Calculated properties

Compound	System	Theory	Remark	Result
Ge dangling bond with mixed back-bonding (two Si, one Ge) near SiO2-covered relaxed Si0.5Ge0.5(001)	1.4 Å into the Si0.5Ge0.5 from interface 1, total charge 0, reaction: Ge-F + H2O → Ge-OH + HF	DFT (r2SCAN)	one path at one site in one model; only H's modes are counted, with one too many at the saddle; not checked against measurements	zero-point energy contribution to the forward reaction barrier for hydrogen (¹H) 0.001 eV; zero-point energy correction to the forward activation energy, with deuterium 0.001 eV; zero-point vibrational energy correction to the reverse activation barrier, ordinary hydrogen (¹H) 0.032 eV; ΔZPE‡_rev (D) 0.023 eV; zero-point energy of the products minus that of the reactants, with hydrogen -0.032 eV; ZPE correction to the reaction energy (D) -0.022 eV
a Si dangling bond (backed by three Si) near the interface of SiO2 on Si(001) (model 3)	0.8 Å into the Si from interface 2, total charge 0, reaction: Si• + H2O → Si-OH + H	DFT (r2SCAN)	one path at one site in one model; the bonds that change differ from those named; the released atom ends up bonded, not free; an end point may not be fully relaxed; the path dips below its end; the reactants have a lower arrangement; the products have a lower arrangement; only H's modes are counted; not checked against measurements	zero-point energy contribution to the forward reaction barrier for hydrogen (¹H) -0.206 eV; zero-point energy correction to the forward activation energy, with deuterium -0.146 eV; zero-point vibrational energy correction to the reverse activation barrier, ordinary hydrogen (¹H) -0.068 eV; ΔZPE‡_rev (D) -0.048 eV; zero-point energy of the products minus that of the reactants, with hydrogen -0.138 eV; ZPE correction to the reaction energy (D) -0.097 eV
an N dangling bond (backed by two Al and one Ga) near the interface of SiO2 on the polar faces of Al0.25Ga0.75N	0.8 Å into the Al0.25Ga0.75N from interface 2, the N face, (000-1), of Al0.25Ga0.75N against SiO2, total charge 0, reaction: N-H + H′2 → N-H′ + HH′	DFT (r2SCAN)	one path at one site in one model; only H's modes are counted; not checked against measurements	zero-point energy contribution to the forward reaction barrier for hydrogen (¹H) -0.068 eV; zero-point energy correction to the forward activation energy, with deuterium -0.048 eV; zero-point vibrational energy correction to the reverse activation barrier, ordinary hydrogen (¹H) -0.068 eV; ΔZPE‡_rev (D) -0.048 eV; zero-point energy of the products minus that of the reactants, with hydrogen -0.001 eV; ZPE correction to the reaction energy (D) 0.000 eV
the reaction Ru(C2H5)Cp(CO)2* + O* → Ru(cyclo[CCHCHCHCH])(C2H5)(CO)2* + OH* on Ru(0001) precovered with 7.5 O per nm²	1.59 nm² cell	rev-vdW-DF2	-	zero-point energy correction to the forward activation energy -0.15 eV
oxygen vacancy near the a-HfO2/a-SiO2 interface	5.6 Å into the amorphous HfO2 from interface 2, total charge +1, reaction: H in the O vacancy → the vacancy + H on a nearby anion	DFT (r2SCAN)	one path at one site in one model; the products have a lower arrangement; only H's modes are counted; not checked against measurements	zero-point energy contribution to the forward reaction barrier for hydrogen (¹H) -0.020 eV; zero-point energy correction to the forward activation energy, with deuterium -0.014 eV; zero-point vibrational energy correction to the reverse activation barrier, ordinary hydrogen (¹H) -0.115 eV; ΔZPE‡_rev (D) -0.081 eV; zero-point energy of the products minus that of the reactants, with hydrogen 0.095 eV; ZPE correction to the reaction energy (D) 0.067 eV
Ge dangling bond with mixed back-bonding (two Si, one Ge) near SiO2-covered relaxed Si0.25Ge0.75(001)	0.9 Å into the Si0.25Ge0.75 from interface 1, total charge 0, reaction: among the atoms of Ge• + HCl, a step that breaks Cl-H and forms Ge-H and Si-Cl	DFT (r2SCAN)	one path at one site in one model; a more direct path may be much lower; only one step of a longer route, starting from an intermediate; only H's modes are counted; not checked against measurements	zero-point energy contribution to the forward reaction barrier for hydrogen (¹H) -0.090 eV; zero-point energy correction to the forward activation energy, with deuterium -0.064 eV; zero-point vibrational energy correction to the reverse activation barrier, ordinary hydrogen (¹H) -0.077 eV; ΔZPE‡_rev (D) -0.055 eV; zero-point energy of the products minus that of the reactants, with hydrogen -0.013 eV; ZPE correction to the reaction energy (D) -0.009 eV
•Ga≡As3 defect near the Al2O3/In0.5Ga0.5As(110) interface	0.8 Å into the In0.5Ga0.5As from interface 2, the lower (110) face of In0.5Ga0.5As against Al2O3, total charge 0, reaction: Ga• + H2 → Ga-H + H	DFT (r2SCAN)	one path at one site in one model; the released atom ends up bonded, not free; may include a change elsewhere in the stack; the products have a lower arrangement; only H's modes are counted; not checked against measurements	zero-point energy contribution to the forward reaction barrier for hydrogen (¹H) -0.075 eV; zero-point energy correction to the forward activation energy, with deuterium -0.053 eV; zero-point vibrational energy correction to the reverse activation barrier, ordinary hydrogen (¹H) -0.109 eV; ΔZPE‡_rev (D) -0.077 eV; zero-point energy of the products minus that of the reactants, with hydrogen 0.034 eV; ZPE correction to the reaction energy (D) 0.024 eV
•Ga≡As3 defect near the HfO2/GaAs(110) interface	1.0 Å into the GaAs from interface 2, the lower (110) face of GaAs against HfO2, total charge 0, reaction: Ga• + NH3 → Ga-NH2 + H	DFT (r2SCAN)	one path at one site in one model; the released atom ends up bonded, not free; only H's modes are counted; not checked against measurements	zero-point energy contribution to the forward reaction barrier for hydrogen (¹H) -0.200 eV; zero-point energy correction to the forward activation energy, with deuterium -0.142 eV; zero-point vibrational energy correction to the reverse activation barrier, ordinary hydrogen (¹H) -0.066 eV; ΔZPE‡_rev (D) -0.047 eV; zero-point energy of the products minus that of the reactants, with hydrogen -0.134 eV; ZPE correction to the reaction energy (D) -0.095 eV
a Si dangling bond (backed by three Si) near the interface of HfSiO4 on Si(001)	0.5 Å into the Si from interface 2, the lower (001) face of Si against HfSiO4, total charge 0, reaction: Si-H + HF → Si-F + H2	DFT (r2SCAN)	one path at one site in one model; only H's modes are counted; not checked against measurements	zero-point energy contribution to the forward reaction barrier for hydrogen (¹H) -0.124 eV; zero-point energy correction to the forward activation energy, with deuterium -0.087 eV; zero-point vibrational energy correction to the reverse activation barrier, ordinary hydrogen (¹H) 0.010 eV; ΔZPE‡_rev (D) 0.007 eV; zero-point energy of the products minus that of the reactants, with hydrogen -0.134 eV; ZPE correction to the reaction energy (D) -0.095 eV
O vacancy near the interface of SiO2 on Si0.75Ge0.25(001) at the in-plane lattice constant of Si	5.7 Å into the amorphous SiO2 from interface 1, total charge 0, reaction: Si-Si + NH3 → Si-NH2 + H-Si	DFT (r2SCAN)	one path at one site in one model; an end point may not be fully relaxed; may include a change elsewhere in the stack; only H's modes are counted, with one too many at the saddle; not checked against measurements	zero-point energy contribution to the forward reaction barrier for hydrogen (¹H) -0.016 eV; zero-point energy correction to the forward activation energy, with deuterium -0.011 eV; zero-point vibrational energy correction to the reverse activation barrier, ordinary hydrogen (¹H) 0.072 eV; ΔZPE‡_rev (D) 0.051 eV; zero-point energy of the products minus that of the reactants, with hydrogen -0.088 eV; ZPE correction to the reaction energy (D) -0.062 eV
a Ga dangling bond (backed by three N) near the interface of SiO2 on the polar faces of GaN	0.7 Å into the GaN from interface 1, the Ga face, (0001), of GaN against SiO2, total charge 0, reaction: Ga-Cl + H2O → Ga-OH + HCl	DFT (r2SCAN)	one path at one site in one model; only H's modes are counted, with one too many at the saddle; not checked against measurements	zero-point energy contribution to the forward reaction barrier for hydrogen (¹H) -0.093 eV; zero-point energy correction to the forward activation energy, with deuterium -0.066 eV; zero-point vibrational energy correction to the reverse activation barrier, ordinary hydrogen (¹H) -0.006 eV; ΔZPE‡_rev (D) -0.004 eV; zero-point energy of the products minus that of the reactants, with hydrogen -0.087 eV; ZPE correction to the reaction energy (D) -0.062 eV
threefold-coordinated N with a dangling bond (bonded to two Si and one Ga) near Si3N4/Al0.25Ga0.75N interfaces on polar Al0.25Ga0.75N faces	1.5 Å into the amorphous Si3N4 from interface 1, the metal face, (0001), of Al0.25Ga0.75N against Si3N4, total charge 0, reaction: N-H + H′2 → N-H′ + HH′	DFT (r2SCAN)	one path at one site in one model; only H's modes are counted; not checked against measurements	zero-point energy contribution to the forward reaction barrier for hydrogen (¹H) -0.107 eV; zero-point energy correction to the forward activation energy, with deuterium -0.076 eV; zero-point vibrational energy correction to the reverse activation barrier, ordinary hydrogen (¹H) -0.107 eV; ΔZPE‡_rev (D) -0.076 eV; zero-point energy of the products minus that of the reactants, with hydrogen 0.000 eV; ZPE correction to the reaction energy (D) 0.000 eV